First-principles data

With DFT-PBE, we obtain for Na substituting for K in KNO3 (space group R3m) (1 in 7) a substitution energy of 0.57 eV. Calculations on Cd_In in rhombohedral Al2GaInO6 (space group R3) (1 of 4 replaced) with PET-OMat-S+D3(BJ) (machine-learned potential) yield a substitution energy of 2.28 eV. Calculations on N_O (site 1 of 2) in H-lanthanum borate (1 of 18 replaced) with MACE-MPA-0 (machine-learned potential) yield a substitution energy of 4.72 eV. Calculations on Ag_Sr in cubic strontium fluoride (1 of 8 replaced) with DFT-r2SCAN yield a substitution energy of 9.45 eV. Calculations on Zr_W in trigonal MoN3TaW (space group P3m1) (1 of 4 replaced) with DFT-PBE (remark: doubtful: it includes the strain energy of another functional's geometry) yield a substitution energy of -3.56 eV. Calculations on B substituting for C in Nb3AlCN3 (space group Pmm2) (1 in 4) with DFT-r2SCAN yield a substitution energy of 0.68 eV. With MACE-MPA-0 (machine-learned potential), we obtain for N_O (site 3 of 4) in orthorhombic LiO4Ti2 (space group Imm2) (1 of 20 replaced) a substitution energy of 2.60 eV. With DFT-PBE, we obtain for N_O (site 2 of 4) in triclinic lithium orthosilicate (space group P-1) (1 of 16 replaced) a substitution energy of 5.57 eV.